First-principles data

With r²SCAN+U, we obtain for CoFe4GeO8 (Imm2) a calculated band gap Eg of 0.42 eV.

Calculations on chalcopyrite ZnSiAs2 with r²SCANh yield a calculated minimum direct energy gap of 1.87 eV, a theoretical density of 4.73 g/cc and a ΔE vs. competing phases of -108 meV atom⁻¹. In the lab, ZnSiAs2 (I-42d) shows a smallest direct gap of 2.13 eV (chalcopyrite, 300 K, A transition, pseudodirect material) and a density of 4.7 g/cm³ (chalcopyrite).